* Gd2 H2 K1 S2 in I4/mmm: r²SCAN bulk elastic modulus 55 GPa
* ordered Zr0.5Ti0.5N in Fd-3m: r²SCAN bulk elastic modulus 271 GPa
* Mn3Al2Ge3O12 garnet: r2SCAN+U bulk elastic modulus 158 GPa
* La-Ir-Cd-Sn compound La4IrCd6Sn6 in Im-3m: r²SCAN bulk elastic modulus 68 GPa